gas-phase oxidative addition Rh(EtCp)(CO) + GeH4 → RhH(EtCp)(GeH3)(CO) by ωB97X-D3(BJ) → entropy change of the reaction at 298 K and 1 bar -160.4 J/(mol K), zero-point energy correction to the reaction enthalpy 11.6 kJ/mol